{"compound": "orthorhombic Hf4Ge2Si4SbTe", "space_group": "Amm2", "method": "r²SCAN+rVV10", "G-modulus [GPa]": 77, "tensile modulus [GPa]": 190}
{"compound": "triclinic Ge2As2O7", "space_group": "P-1", "method": "DFT (r2SCAN)", "G-modulus [GPa]": 11, "tensile modulus [GPa]": 24}